Calculated properties

niobium subcarbide (space group P-3m1, No. 164), (11-20) surface plane, 7.8 Å thick by DFT-PBE => electronic DOS in a window of about ±0.2 eV centered on the Fermi energy 0.640 states/eV per atom
TiTa2Al9 (space group C2/m, No. 12) by DFT (r2SCAN) => density 5.780 g/cm³, average distance from each atom to its closest neighbor 2.698 angstrom, lattice parameter a 13.79 angstrom, unit-cell parameter b 5.413 angstrom, c lattice constant 5.052 angstrom, conventional-cell β 95.87 degrees
TaSnSe4 (space group P2/m, No. 10), neutral Se vacancy (VSe) (next to 1 Sn and 2 Ta), calculated in a cell of 24 atoms by DFT (LDA) => electronic DOS in a window of about ±0.4 eV centered on the Fermi energy 0.360 states/eV per atom
EuGeN2 (space group P3m1, No. 156), (11-20) surface plane, 3.5 Å thick by DFT-PBEsol => maximum local spin moment 6.493 μB